Simulation summary

| formula | space group | theory | isochoric specific heat at 298 K [J/(g K)] |
|---|---|---|---|
| LiCrSnS4 | Imma | r²SCAN | 0.501 |